Relaxed structures from a DFT study of Pt on Al's site in Al4Sb3As (P-43m)

They can include metastable forms and reference structures, such as a clean host or a free molecule. Learned potentials proposed many of the starting structures, and made any amorphous part.

A periodic cell (Al47As12PtSb36, charge -1, atomic moments summing to 1.1 μB), relaxed in r2SCAN+rVV10:
96
Lattice="6.0351 12.0703 6.0351 6.0351 6.0351 -12.0703 -6.0351 12.0703 -6.0351" pbc="T T T"
Sb 3.016 12.079 -15.087
Sb 0 15.122 -15.101
Al 1.466 16.713 -13.558
Sb 3.03 9.049 -12.072
As 0 12.082 -12.071
Sb 3.007 15.102 -12.089
As 0.003 18.11 -12.073
Sb 3.03 21.138 -12.065
Al 4.64 10.572 -10.607
Al 1.456 13.519 -10.619
Al -1.442 16.663 -10.621
Al 4.584 16.655 -10.628
Al 1.454 19.561 -10.632
Al 7.473 19.553 -10.629
Al 4.59 22.704 -10.613
Al 7.483 25.608 -10.62
Sb 3.029 6.037 -9.06
Sb 6.159 8.999 -9.098
Sb 0 9.063 -9.053
Sb 3.035 12.045 -9.063
Sb 6.026 15.078 -9.058
Sb 3.018 18.108 -9.055
Sb 9.024 18.094 -9.079
Sb -3.027 12.074 -9.037
Sb -0.016 15.074 -9.041
Sb 6.042 21.131 -9.046
Sb 3.021 24.155 -9.042
Al 4.633 7.497 -7.525
Al 1.449 10.627 -7.475
Al 7.471 10.615 -7.482
Al 4.582 13.508 -7.482
Al 7.474 16.648 -7.487
Al 1.447 16.65 -7.492
Al 10.596 19.522 -7.507
Al 4.588 19.557 -7.483
Al 1.449 22.697 -7.481
Al 7.492 22.697 -7.47
Al 4.598 25.617 -7.487
Al -1.489 13.533 -7.435
Sb 3.029 9.038 -6.051
As 11.986 18.053 -6.113
Sb 3.014 3.027 -6.032
As -0.004 6.046 -6.032
Sb -3.033 9.087 -6.031
As -0.002 12.075 -6.031
As 6.022 12.064 -6.025
Sb 3.018 15.088 -6.034
Sb 9.023 15.063 -6.037
As 0.011 18.101 -6.047
As 6.037 18.107 -6.034
Sb 3.023 21.131 -6.032
Sb -3.06 15.036 -5.91
Pt -4.679 13.386 -4.681
Al 1.452 7.482 -4.578
Al 4.577 10.615 -4.588
Al -1.487 10.677 -4.568
Al 1.439 13.526 -4.58
Al 7.465 13.507 -4.583
Al -1.445 16.652 -4.599
Al 4.587 16.662 -4.584
Al 10.603 16.654 -4.63
Al 1.451 19.545 -4.602
Al 7.489 19.558 -4.585
Al 4.583 22.711 -4.579
Sb -0.004 3.014 -3.002
Sb 3.007 6.01 -2.997
Sb -0.018 9.066 -3.027
Sb 6.036 9.053 -3.016
Sb 3.015 12.072 -3.016
Sb -3.041 12.198 -3.041
Sb 0.005 15.103 -3.004
Sb 6.037 15.095 -3.011
Sb -3.011 18.091 -3.011
Sb 3.026 18.12 -3.012
Sb -0.002 21.1 -3.043
Al 4.588 7.473 -1.451
Al 1.442 10.619 -1.45
Al -1.455 19.554 -1.454
Al 1.403 22.692 -1.461
Al 1.463 4.537 -1.393
Al -1.443 7.483 -1.442
Al -1.436 13.518 -1.435
Al 4.585 13.522 -1.445
Al 1.456 16.669 -1.443
Al 7.488 16.676 -1.449
Al 4.58 19.581 -1.433
As 0.003 6.028 0.004
Sb 3.012 9.043 -0.007
As 0.004 12.066 0.006
As 6.034 12.072 0.004
Sb 3.021 15.095 0.01
As 0.003 18.116 0.004
Al 4.581 10.613 1.442
Al 1.454 7.467 1.455
Al 7.483 13.523 1.457
Al 4.597 16.662 1.461

A periodic cell (Al47As12PtSb36, charge -2, atomic moments summing to 0.5 μB), relaxed in r2SCAN+rVV10:
96
Lattice="6.0351 12.0703 6.0351 6.0351 6.0351 -12.0703 -6.0351 12.0703 -6.0351" pbc="T T T"
Pt 1.345 19.446 -16.702
Sb 0.013 15.122 -15.1
Sb 3.02 24.12 -15.082
Al 1.51 16.712 -13.573
Sb 3.042 9.055 -12.067
As 0.002 12.077 -12.075
As 6.034 12.067 -12.068
Sb -3.009 15.096 -12.073
Sb 3.002 15.088 -12.082
As 0.014 18.117 -12.105
Sb 3.025 21.134 -12.106
Al 1.458 19.565 -10.656
Al 4.606 10.622 -10.584
Al 1.435 13.532 -10.613
Al 4.584 16.648 -10.634
Al -1.425 16.676 -10.64
Al 4.581 22.69 -10.636
Sb 3.054 6.045 -9.064
Sb 0.007 9.06 -9.054
Sb 6.13 9.066 -9.145
Sb 2.993 12.079 -9.052
Sb 6.028 15.081 -9.055
Sb 3.015 18.11 -9.064
Sb 0.005 21.123 -9.063
Sb 6.042 21.131 -9.055
Sb 3.025 24.15 -9.054
Sb -3.022 12.071 -9.028
Sb -0.036 15.077 -9.04
Al 4.661 7.543 -7.556
Al 1.441 10.637 -7.466
Al 7.434 10.623 -7.495
Al 4.574 13.514 -7.48
Al 1.442 16.649 -7.502
Al 7.487 16.65 -7.492
Al 4.59 19.556 -7.49
Al 1.449 22.698 -7.487
Al 7.5 22.69 -7.472
Al 4.606 25.612 -7.499
Al -1.514 13.552 -7.408
Sb 3.028 9.04 -6.058
As 0.008 18.098 -6.055
As 0.007 6.041 -6.039
Sb -3.018 9.075 -6.029
As -0.017 12.071 -6.023
As 6.018 12.082 -6.015
Sb 3.011 15.091 -6.032
Sb 9.04 15.074 -6.031
As 6.043 18.109 -6.038
Sb 3.024 21.131 -6.035
Sb -3.112 15.036 -5.903
Al 1.47 7.477 -4.587
Al 4.573 10.619 -4.593
Al 1.425 13.526 -4.58
Al 7.468 13.52 -4.583
Al -1.468 16.641 -4.622
Al 4.587 16.665 -4.591
Al 10.641 16.672 -4.643
Al 1.447 19.539 -4.611
Al 7.503 19.559 -4.587
Al 4.585 22.713 -4.577
Al -1.463 10.641 -4.536
Sb -3.024 12.145 -3.084
Sb 0.001 3.016 -3
Sb -3.013 6.042 -3.018
Sb 3.02 6.012 -3.02
Sb 0.012 9.036 -3.023
Sb 3.012 12.074 -3.017
Sb -0.022 15.094 -3.01
Sb 6.038 15.104 -3.01
Sb 3.024 18.117 -3.016
Sb 0.009 21.101 -3.044
Al 4.59 7.474 -1.463
Al -1.461 13.467 -1.469
Al 1.443 16.657 -1.457
Al 7.506 16.682 -1.457
Al -1.458 19.554 -1.465
Al 1.476 4.552 -1.398
Al -1.437 7.484 -1.438
Al 1.442 10.614 -1.447
Al 4.586 13.523 -1.446
Al 4.585 19.575 -1.437
Al 1.405 22.689 -1.444
Sb 3.019 9.043 -0.007
As 0.006 12.062 0.006
As 6.04 12.075 0.005
Sb 3.02 15.098 0.006
As 0 18.112 -0.005
Al 4.584 10.614 1.446
Al 1.441 13.509 1.437
Al 1.45 19.567 1.445
Al 1.454 7.465 1.454
Al 7.492 13.526 1.463
Al 4.605 16.659 1.458
Sb 3.002 12.074 2.996
Al 4.59 13.479 4.591
As 6.002 12.039 5.973

A periodic cell (Al47As12PtSb36, atomic moments summing to 0.5 μB), relaxed in r2SCAN+rVV10:
96
Lattice="6.0351 12.0703 6.0351 6.0351 6.0351 -12.0703 -6.0351 12.0703 -6.0351" pbc="T T T"
Sb 3.004 12.091 -15.094
Sb -0.018 15.136 -15.115
Al 1.427 16.764 -13.596
Al 4.577 13.524 -13.516
Al 4.572 25.603 -13.519
As -0.014 12.095 -12.081
As 6.02 12.066 -12.057
Sb 2.992 15.144 -12.121
As -0.015 18.125 -12.064
As 6.026 18.108 -12.065
Sb 3.014 21.147 -12.052
As 6.025 24.165 -12.067
Al 4.609 10.573 -10.622
Al 1.441 13.54 -10.641
Al 7.477 13.513 -10.613
Al -1.46 16.66 -10.616
Al 4.57 16.662 -10.622
Al 1.444 19.562 -10.618
Al 7.465 19.569 -10.628
Al 4.58 22.718 -10.612
Al 7.472 25.619 -10.627
Sb 6.128 8.986 -9.093
Sb -0.01 9.078 -9.063
Sb 3.032 12.064 -9.075
Sb 6.012 15.084 -9.059
Sb 9.008 18.093 -9.09
Sb 6.022 21.137 -9.052
Sb 9.044 12.071 -9.038
Sb -0.022 15.082 -9.038
Sb 3.002 18.104 -9.05
Sb 3.008 24.164 -9.046
Al 4.602 7.489 -7.512
Al 1.459 10.618 -7.492
Al 7.465 10.612 -7.483
Al -1.462 13.49 -7.456
Al 4.578 13.51 -7.478
Al 1.436 16.646 -7.478
Al 7.458 16.657 -7.493
Al 10.552 19.538 -7.521
Al 4.574 19.559 -7.486
Al 1.441 22.7 -7.481
Al 7.471 22.712 -7.485
Al 4.583 25.627 -7.492
As 11.958 18.062 -6.118
Sb 3.001 3.041 -6.041
As -0.01 6.056 -6.034
Sb 3.021 9.037 -6.035
Sb -3.042 9.094 -6.043
As 0.024 12.072 -6.041
As 6.016 12.061 -6.031
Sb 3.015 15.09 -6.031
Sb 9.004 15.072 -6.043
As -0.003 18.098 -6.036
As 6.022 18.114 -6.042
Sb 3.011 21.133 -6.035
Sb 9.035 21.129 -6.048
Sb -3 14.988 -5.879
Pt -4.677 13.385 -4.704
Al 1.439 7.474 -4.565
Al 4.576 10.614 -4.582
Al -1.471 10.675 -4.607
Al 1.451 13.525 -4.576
Al 7.455 13.511 -4.585
Al 4.582 16.668 -4.585
Al 10.561 16.659 -4.622
Al 1.442 19.549 -4.596
Al 7.465 19.567 -4.594
Al 4.573 22.719 -4.59
Al -1.431 16.66 -4.547
Sb -2.99 12.264 -3.079
Sb 2.991 5.987 -2.955
Sb -0.028 9.081 -3.018
Sb 6.023 9.05 -3.01
Sb 3.016 12.074 -3.01
Sb 0.041 15.118 -2.99
Sb 6.03 15.103 -3.015
Sb 3.025 18.131 -3.014
Sb 9.041 18.127 -3.031
Sb -0.014 21.111 -3.043
Sb 2.995 24.151 -3.012
Al 7.475 16.686 -1.453
Al 1.398 22.7 -1.47
Al 1.415 4.504 -1.356
Al 4.579 7.472 -1.436
Al 1.441 10.628 -1.443
Al 4.583 13.531 -1.446
Al -1.411 13.573 -1.413
Al 1.47 16.694 -1.427
Al 4.581 19.591 -1.441
Sb 3.005 9.05 -0.002
As 6.028 12.082 -0.001
Sb 3.021 15.102 0.011
Al 4.577 10.624 1.438
Al 7.474 13.533 1.447
Al 4.59 16.675 1.459
Sb 6.014 15.079 3.033

A periodic cell (Al23As6PtSb18, charge +2, net moment 1 μB), relaxed in HSE06:
48
Lattice="-6.0351 -6.0351 6.0351 -6.0351 6.0351 6.0351 -6.0351 0 -12.0703" pbc="T T T"
Sb -9.086 -0.057 -8.994
Al -7.481 1.396 -7.499
Al -10.695 -1.501 -7.405
Sb -9.035 3.025 -6.065
As -12.074 0.029 -6.02
As -6.035 0.016 -6.028
Sb -9.048 -3.076 -5.892
Pt -10.68 -4.72 -4.705
Al -10.608 1.467 -4.577
Al -4.612 1.493 -4.577
Al -7.433 -1.421 -4.522
Sb -11.955 -3.106 -3.099
Sb -15.046 -0.052 -3.004
Sb -9.025 0.032 -3.02
Sb -3.054 0.008 -3.036
Sb -12.087 3.026 -2.996
Al -10.52 -1.465 -1.465
Al -10.668 4.649 -1.484
Al -4.582 -1.431 -1.431
Al -13.503 1.396 -1.427
Al -7.465 1.478 -1.438
Sb -9.046 3.084 -0.053
Sb -9.023 -3.028 0.026
As -12.013 -0.018 -0.036
As -6.034 0.01 0.006
As -0.129 -0.036 -0.036
Al -13.511 -1.41 1.374
Al -10.576 1.464 1.407
Al -7.496 4.613 1.447
Al -1.516 -1.496 1.488
Al -7.456 -1.439 1.463
Al -4.604 1.437 1.492
Sb -12.104 -2.956 3.018
Sb -6.027 -3.049 3.026
Sb -9.04 0.008 3.007
Sb -15.083 0.156 2.97
Sb -12.011 3.011 3.009
Sb -6.064 3.034 3.017
Al -7.557 -4.551 4.554
Al -10.617 -1.426 4.584
Al -13.437 1.51 4.636
Al -7.495 1.462 4.583
Al -4.592 4.583 4.589
Sb -9.075 2.998 6.036
Sb -9.089 -3.026 6.051
As -12.059 -0.004 6.051
Al -7.451 -1.481 7.423
Al -10.598 1.421 7.5

A periodic cell (Al23As6PtSb18, charge +1), relaxed in HSE06:
48
Lattice="-6.0351 -6.0351 6.0351 -6.0351 6.0351 6.0351 -6.0351 0 -12.0703" pbc="T T T"
Sb -9.097 -0.069 -8.99
Al -7.49 1.413 -7.52
Al -10.671 -1.533 -7.375
Sb -9.045 3.041 -6.066
As -12.072 0.013 -6.011
As -6.043 0.026 -6.046
Sb -9.016 -3.075 -5.847
Pt -10.676 -4.769 -4.745
Al -10.605 1.466 -4.574
Al -4.614 1.498 -4.596
Al -7.414 -1.419 -4.527
Sb -11.952 -3.126 -3.124
Sb -3.076 0.007 -3.058
Sb -15.046 -0.051 -2.979
Sb -9.015 0.032 -3.021
Sb -12.086 3.04 -3.004
Al -10.524 -1.494 -1.496
Al -10.647 4.683 -1.517
Al -4.569 -1.432 -1.428
Al -13.491 1.412 -1.413
Al -7.469 1.483 -1.444
Sb -9.052 3.094 -0.064
Sb -9.009 -3.015 0.03
As -11.996 -0.029 -0.045
As -6.034 0.016 0.007
As -0.201 -0.023 -0.027
Al -13.515 -1.395 1.382
Al -10.572 1.471 1.41
Al -7.5 4.609 1.446
Al -1.54 -1.508 1.471
Al -7.447 -1.441 1.474
Al -4.605 1.436 1.499
Sb -6.026 -3.058 3.044
Sb -12.102 -2.953 3.011
Sb -9.035 0.009 3.008
Sb -15.043 0.202 2.976
Sb -11.997 3.025 3.02
Sb -6.063 3.037 3.025
Al -7.587 -4.573 4.537
Al -10.617 -1.426 4.585
Al -13.425 1.512 4.635
Al -7.487 1.452 4.589
Al -4.63 4.61 4.615
Sb -9.093 -3.028 6.048
Sb -9.088 2.974 6.036
As -12.057 -0.002 6.056
Al -7.459 -1.495 7.443
Al -10.596 1.41 7.515

A periodic cell (Al23As6PtSb18, net moment 1 μB), relaxed in HSE06 with forces of up to 0.10 eV/Å left:
48
Lattice="-6.0351 -6.0351 6.0351 -6.0351 6.0351 6.0351 -6.0351 0 -12.0703" pbc="T T T"
Sb -9.087 -0.049 -9.008
Al -7.536 1.451 -7.477
Al -10.636 -1.547 -7.417
Sb -9.059 -3.178 -5.955
As -12.063 -0.028 -6.02
As -6.103 -0.007 -6.034
Sb -9.085 3.067 -6.033
Pt -10.677 -4.802 -4.662
Al -13.464 -1.553 -4.597
Al -7.505 -1.511 -4.574
Al -10.619 1.454 -4.582
Al -4.65 1.468 -4.612
Sb -3.09 -0.009 -3.087
Sb -11.988 -3.171 -3.045
Sb -15.022 -0.061 -3.021
Sb -9.057 -0.02 -3.033
Sb -12.073 3.067 -3.046
Al -10.598 -1.51 -1.477
Al -4.577 -1.45 -1.452
Al -13.477 1.434 -1.476
Al -7.499 1.457 -1.481
Al -10.652 4.686 -1.503
As -0.13 0.036 -0.127
Sb -9.068 3.066 -0.069
Sb -9.04 -3.014 0.035
As -12.028 -0.009 -0.037
As -6.046 0.007 -0.021
Al -13.557 -1.358 1.423
Al -1.474 -1.413 1.421
Al -10.596 1.466 1.421
Al -7.501 4.578 1.439
Al -7.469 -1.435 1.46
Al -4.601 1.421 1.465
Sb -12.118 -2.966 2.995
Sb -6.027 -3.041 3.005
Sb -9.046 0.012 3.015
Sb -15.042 0.2 3.049
Sb -12.039 3.01 3.024
Sb -6.053 3.008 3.009
Al -7.587 -4.576 4.48
Al -10.622 -1.448 4.581
Al -7.479 1.439 4.599
Al -13.432 1.493 4.678
Sb -9.077 -3.042 6.027
Sb -9.055 3.009 6.039
As -12.036 -0.013 6.074
Al -10.566 1.419 7.512
Al -10.662 -1.418 10.601

A periodic cell (Al23As6PtSb18, charge -1, net moment 2 μB), relaxed in HSE06:
48
Lattice="-6.0351 -6.0351 6.0351 -6.0351 6.0351 6.0351 -6.0351 0 -12.0703" pbc="T T T"
Sb -9.045 -0.016 -9.037
Al -7.456 1.486 -7.528
Al -10.595 -1.477 -7.431
As -6.043 0.023 -6.051
As -12.062 0.007 -6.023
Sb -9.043 3.037 -6.046
Sb -9.086 -3.058 -5.919
Pt -10.693 -4.726 -4.684
Al -13.471 -1.478 -4.558
Al -7.479 -1.44 -4.597
Al -10.608 1.472 -4.577
Al -4.598 1.473 -4.608
Sb -11.948 -3.065 -3.072
Sb -3.049 0.006 -3.052
Sb -6.033 -3.009 -3.01
Sb -15.058 -0.017 -2.989
Sb -9.039 0.011 -3.016
Sb -12.079 3.036 -3.011
Al -4.575 -1.454 -1.455
Al -10.617 -1.447 -1.457
Al -7.48 1.464 -1.453
Al -10.612 4.641 -1.489
Al -13.536 1.482 -1.406
Sb -9.032 -3 0.005
As -12.061 0.012 0.005
As -6.029 0 -0.006
Sb -9.061 3.037 -0.021
Al -7.465 -1.45 1.466
Al -13.551 -1.397 1.464
Al -4.569 1.431 1.451
Al -10.616 1.466 1.453
Al -7.492 4.577 1.451
Sb -12.078 -2.992 3.013
Sb -6.019 -3.022 3.041
Sb -9.047 0.005 3.021
Sb -15.099 0.116 3.006
Sb -6.034 2.996 2.997
Al -7.511 -4.607 4.559
Al -10.609 -1.453 4.598
Al -13.496 1.445 4.61
Al -7.481 1.451 4.592
Al -4.614 4.582 4.581
Sb -9.035 -3.022 6.041
Sb -9.076 2.992 6.043
As -6.125 5.981 5.963
As -12.056 -0.006 6.062
Al -10.603 1.425 7.52
Al -7.5 4.573 7.464

A periodic cell (Al23As6PtSb18, charge -2, net moment 1 μB), relaxed in HSE06:
48
Lattice="-6.0351 -6.0351 6.0351 -6.0351 6.0351 6.0351 -6.0351 0 -12.0703" pbc="T T T"
Sb -9.04 -0.011 -9.048
Al -7.498 1.513 -7.495
Al -10.554 -1.508 -7.44
As -6.058 0.018 -6.057
Sb -9.057 -3.117 -5.96
As -12.058 -0.037 -6.025
Sb -9.083 3.042 -6.025
Pt -10.733 -4.639 -4.669
Al -7.497 -1.475 -4.64
Al -10.624 1.457 -4.586
Al -4.602 1.456 -4.618
Al -13.479 -1.505 -4.525
Sb -3.04 -0.001 -3.057
Sb -12.01 -3.085 -3.009
Sb -6.052 -3.014 -3.01
Sb -15.069 -0.011 -3.005
Sb -9.067 -0.035 -3.035
Sb -12.067 3.041 -3.044
Sb -6.056 3.026 -3.037
Al -10.673 -1.462 -1.45
Al -4.573 -1.471 -1.468
Al -7.507 1.435 -1.482
Al -10.614 4.658 -1.515
Al -13.517 1.501 -1.446
Sb -9.043 -3.007 -0.006
As -12.075 0.024 0.007
As -6.038 -0.012 -0.026
Sb -9.079 3.024 -0.041
Al -4.57 1.415 1.432
Al -7.499 4.55 1.44
Al -7.476 -1.46 1.457
Al -13.571 -1.388 1.469
Al -10.633 1.466 1.453
Sb -6.026 -3.023 3.032
Sb -9.057 -0.001 3.017
Sb -15.139 0.132 2.953
Sb -6.033 2.973 2.987
Al -7.484 -4.634 4.569
Al -10.616 -1.475 4.59
Al -13.529 1.416 4.584
Al -7.473 1.424 4.598
Al -4.625 4.586 4.568
Sb -9.03 -3.037 6.031
As -12.069 -0.021 6.047
Sb -9.069 2.983 6.041
As -6.07 5.995 5.973
Al -7.481 4.6 7.436
Al -10.618 1.419 7.508

A periodic cell (Al23As6PtSb18, charge +3), relaxed in HSE06:
48
Lattice="-6.0351 -6.0351 6.0351 -6.0351 6.0351 6.0351 -6.0351 0 -12.0703" pbc="T T T"
Sb -9.057 -0.056 -9.008
Al -7.475 1.375 -7.482
Sb -9.026 3.011 -6.065
As -12.062 0.029 -6.04
As -6.033 -0.002 -6.013
Sb -9.07 -3.093 -5.943
Pt -10.673 -4.722 -4.689
Al -10.605 1.461 -4.583
Al -4.616 1.478 -4.566
Al -7.449 -1.438 -4.518
Sb -11.957 -3.121 -3.103
Sb -15.03 -0.06 -3.029
Sb -9.03 0.02 -3.025
Sb -3.036 -0.005 -3.035
Sb -12.08 3.019 -3.003
Al -13.498 1.379 -1.454
Al -10.68 4.618 -1.452
Al -10.513 -1.445 -1.443
Al -4.577 -1.437 -1.438
Al -7.454 1.463 -1.436
Sb -9.034 -3.05 0.02
As -12.024 -0.019 -0.033
As -6.024 -0.003 -0.004
Sb -9.03 3.066 -0.043
Al -13.499 -1.425 1.371
Al -7.451 -1.44 1.448
Al -10.578 1.451 1.397
Al -7.476 4.615 1.442
Al -4.587 1.422 1.477
Sb -6.013 -3.057 2.998
Sb -12.097 -2.968 3.026
Sb -9.037 0.001 2.992
Sb -15.1 0.114 2.978
Sb -12.011 2.993 3.004
Sb -6.054 3.015 2.999
Al -7.529 -4.545 4.54
Al -4.666 -1.48 4.621
Al -10.598 -1.433 4.576
Al -13.42 1.502 4.649
Al -7.489 1.456 4.564
Sb -9.069 -3.044 6.039
As -12.039 -0.018 6.043
Sb -9.052 2.999 6.019
As -6.109 5.99 5.969
Al -7.436 -1.473 7.396
Al -10.577 1.418 7.481
Al -7.526 4.546 7.514
Al -10.59 -1.472 10.591

A periodic cell (Al23As6PtSb18, charge -3), relaxed in HSE06:
48
Lattice="-6.0351 -6.0351 6.0351 -6.0351 6.0351 6.0351 -6.0351 0 -12.0703" pbc="T T T"
Sb -9.011 0.033 -9.075
Al -10.529 -1.431 -7.461
Al -7.45 1.549 -7.523
As -6.033 0.038 -6.063
As -12.061 0.005 -6.023
Sb -9.059 3.038 -6.017
Sb -9.137 -3.044 -5.945
Al -7.514 -1.44 -4.664
Pt -10.721 -4.63 -4.631
Al -10.624 1.485 -4.568
Al -4.587 1.458 -4.61
Al -13.487 -1.437 -4.498
Sb -11.996 -3.022 -3.05
Sb -6.09 -3 -3.003
Sb -15.09 0.029 -2.971
Sb -9.064 -0.01 -3.013
Sb -3.024 0.013 -3.035
Sb -12.074 3.04 -3.003
Sb -6.033 3.015 -3.013
Al -4.582 -1.468 -1.466
Al -7.5 1.444 -1.454
Al -10.573 4.629 -1.477
Al -10.707 -1.422 -1.44
Al -13.567 1.551 -1.383
Sb -9.058 -2.992 -0.018
As -12.111 0.046 0.05
As -6.03 -0.007 -0.007
Sb -9.075 2.997 0.017
Al -4.555 1.443 1.426
Al -7.488 -1.458 1.463
Al -13.58 -1.399 1.529
Al -10.654 1.467 1.493
Al -7.492 4.552 1.463
Sb -9.062 0.002 3.036
Sb -15.163 0.09 2.982
Sb -6.015 2.984 3.004
Sb -6.027 -2.988 3.056
Al -7.45 -4.629 4.609
Al -10.612 -1.471 4.614
Al -13.56 1.383 4.579
Al -7.479 1.45 4.606
Al -4.619 4.596 4.606
Sb -9.007 -3.006 6.049
As -6.033 6.022 6.019
As -12.067 -0.013 6.071
Sb -9.077 2.998 6.057
Al -7.449 4.608 7.442
Al -10.636 1.441 7.532

A periodic cell (Al23As6PtSb18, charge +1, net moment 2 μB), relaxed in HSE06:
48
Lattice="-6.0351 -6.0351 6.0351 -6.0351 6.0351 6.0351 -6.0351 0 -12.0703" pbc="T T T"
Sb -9.071 -0.04 -8.997
Al -10.648 -1.514 -7.418
Al -7.521 1.434 -7.45
Sb -9.017 -3.134 -5.972
As -12.064 -0.01 -6.013
As -6.06 0.009 -6.018
Sb -9.07 3.046 -6.03
Pt -10.683 -4.658 -4.655
Al -13.479 -1.506 -4.595
Al -7.471 -1.467 -4.554
Al -10.612 1.456 -4.575
Al -4.613 1.479 -4.58
Sb -12.02 -3.12 -3.005
Sb -15.047 -0.04 -3.019
Sb -9.045 -0.004 -3.025
Sb -3.045 0.005 -3.04
Sb -12.069 3.045 -3.03
Al -10.573 -1.471 -1.451
Al -13.475 1.418 -1.477
Al -7.482 1.463 -1.46
Al -10.667 4.665 -1.488
Al -4.573 -1.437 -1.439
As -0.059 -0.012 -0.056
Sb -9.052 3.08 -0.059
Sb -9.032 -3.017 0.029
As -12.025 0.001 -0.028
As -6.035 0.01 -0.005
Al -13.525 -1.389 1.4
Al -10.588 1.474 1.417
Al -7.49 4.598 1.446
Al -7.462 -1.434 1.465
Al -1.479 -1.442 1.46
Al -4.59 1.428 1.479
Sb -12.104 -2.965 3.012
Sb -6.026 -3.035 3.022
Sb -9.044 0.016 3.011
Sb -15.091 0.146 2.976
Sb -12.025 3.019 3.019
Sb -6.053 3.014 3.011
Al -7.531 -4.567 4.551
Al -10.611 -1.439 4.585
Al -7.482 1.447 4.597
Al -13.459 1.501 4.631
Sb -9.067 -3.032 6.045
As -12.056 -0.002 6.047
Sb -9.054 3.013 6.043
Al -10.592 1.433 7.5
Al -10.629 -1.444 10.603

A periodic cell (Al23As6PtSb18, charge +1), relaxed in HSE06:
48
Lattice="-6.0351 -6.0351 6.0351 -6.0351 6.0351 6.0351 -6.0351 0 -12.0703" pbc="T T T"
Sb -9.073 -0.061 -9.006
Al -7.474 1.411 -7.511
Al -10.668 -1.511 -7.398
Sb -9.043 3.04 -6.065
As -12.072 0.021 -6.023
As -6.057 0.007 -6.027
Sb -9.065 -3.082 -5.858
Pt -10.694 -4.768 -4.715
Al -10.608 1.461 -4.574
Al -4.623 1.494 -4.593
Al -7.449 -1.438 -4.52
Sb -11.922 -3.108 -3.099
Sb -3.075 0.006 -3.068
Sb -15.038 -0.059 -2.99
Sb -9.02 0.039 -3.005
Sb -12.094 3.039 -3.005
Al -10.534 -1.47 -1.464
Al -10.662 4.668 -1.499
Al -4.563 -1.432 -1.431
Al -13.509 1.411 -1.41
Al -7.467 1.489 -1.443
As -0.151 -0.029 -0.072
Sb -9.055 3.089 -0.058
Sb -9.016 -3.004 0.047
As -12.011 -0.015 -0.027
As -6.034 0.01 -0.003
Al -1.505 -1.486 1.448
Al -13.537 -1.382 1.395
Al -10.582 1.478 1.422
Al -7.493 4.602 1.444
Al -7.445 -1.436 1.479
Al -4.596 1.426 1.478
Sb -6.014 -3.056 3.035
Sb -12.107 -2.945 3.011
Sb -9.042 0.008 3.011
Sb -15.072 0.206 3.001
Sb -12.01 3.027 3.03
Sb -6.054 3.015 3.003
Al -7.566 -4.586 4.524
Al -10.613 -1.433 4.592
Al -13.441 1.514 4.646
Al -7.491 1.457 4.582
Al -4.624 4.585 4.584
Sb -9.069 -3.039 6.041
Sb -9.077 2.984 6.039
As -12.056 0 6.054
Al -7.437 -1.501 7.439
Al -10.585 1.41 7.506

A periodic cell (Al23As6PtSb18, charge -1), relaxed in HSE06:
48
Lattice="-6.0351 -6.0351 6.0351 -6.0351 6.0351 6.0351 -6.0351 0 -12.0703" pbc="T T T"
Sb -9.083 -0.034 -9.01
Al -10.585 -1.571 -7.423
Al -7.581 1.484 -7.431
Sb -9.027 -3.237 -6.012
As -12.05 -0.065 -6.014
As -6.119 -0.007 -6.031
Sb -9.121 3.096 -6.003
Pt -10.674 -4.74 -4.634
Al -13.453 -1.585 -4.556
Al -7.523 -1.552 -4.618
Al -10.621 1.445 -4.584
Al -4.654 1.459 -4.617
Sb -3.083 -0.009 -3.09
Sb -12.046 3.09 -3.081
Sb -12.039 -3.221 -2.983
Sb -15.009 -0.054 -3.027
Sb -9.072 -0.064 -3.045
Al -10.644 -1.536 -1.477
Al -4.568 -1.458 -1.455
Al -7.517 1.438 -1.501
Al -13.441 1.47 -1.519
Al -10.642 4.71 -1.51
Sb -9.076 3.056 -0.075
Sb -9.043 -3.01 0.036
As -12.035 0.002 -0.041
As -6.045 0.007 -0.029
Al -1.449 -1.367 1.403
Al -13.576 -1.325 1.442
Al -10.605 1.464 1.423
Al -7.502 4.559 1.438
Al -7.47 -1.433 1.459
Al -4.596 1.421 1.459
Sb -12.128 -2.972 2.984
Sb -6.024 -3.033 3
Sb -9.048 0.012 3.022
Sb -12.046 3.012 3.027
Sb -6.043 3.006 3.018
Sb -15.059 0.226 3.052
Al -7.57 -4.582 4.482
Al -10.627 -1.461 4.581
Al -7.464 1.424 4.615
Al -13.44 1.485 4.678
As -6.132 -5.957 5.919
Sb -9.068 -3.043 6.022
Sb -9.039 3.014 6.049
As -12.035 -0.018 6.078
Al -10.561 1.417 7.514
Al -10.669 -1.379 10.606

A periodic cell (Al23As6PtSb18, net moment 3 μB), relaxed in HSE06:
48
Lattice="-6.0351 -6.0351 6.0351 -6.0351 6.0351 6.0351 -6.0351 0 -12.0703" pbc="T T T"
Al -7.489 -1.455 -10.61
Sb -9.047 -0.005 -9.04
Al -10.624 -1.453 -7.463
Al -7.467 1.453 -7.497
Al -10.611 4.58 -7.485
Sb -9.078 -3.044 -5.996
As -12.069 0.015 -6.034
As -6.033 0.008 -6.034
Sb -9.04 3.017 -6.04
Pt -10.66 -4.634 -4.635
Al -13.493 -1.454 -4.587
Al -7.486 -1.447 -4.583
Al -10.614 1.462 -4.579
Al -4.589 1.462 -4.584
Sb -12.019 -3.05 -3.054
Sb -6.031 -3.016 -3.017
Sb -15.073 -0.01 -3.012
Sb -9.045 0.007 -3.018
Sb -3.021 0.004 -3.022
Sb -12.074 3.021 -3.007
Al -4.579 -1.453 -1.451
Al -10.605 -1.446 -1.452
Al -10.628 4.606 -1.461
Al -13.527 1.451 -1.434
Al -7.478 1.455 -1.448
Sb -9.044 -3.016 0.001
As -12.064 0.003 -0.001
As -6.029 -0.002 -0.001
Sb -9.053 3.029 -0.012
Al -13.528 -1.43 1.444
Al -10.615 1.456 1.447
Al -7.476 -1.45 1.456
Al -4.577 1.444 1.454
Al -7.487 4.585 1.451
Sb -12.077 -3.003 3.018
Sb -6.027 -3.019 3.026
Sb -15.116 0.045 2.989
Sb -9.05 0.002 3.017
Sb -6.034 3.015 3.011
Al -7.487 -4.582 4.583
Al -10.613 -1.451 4.589
Al -13.513 1.451 4.589
Al -7.487 1.458 4.584
Sb -9.046 -3.016 6.041
As -12.068 -0.005 6.041
Sb -9.057 3.013 6.043
As -6.056 6.011 6.013
Al -10.616 1.441 7.496
